Simulation summary

Ba3SrCa2Tc2O12 (P-4)
functional: HSE
remark: doubtful: it includes the strain energy of another functional's geometry
energy of mixing from Ba2CaTcO6 and Sr2CaTcO6 in the I4/m structure: 7.341 meV/atom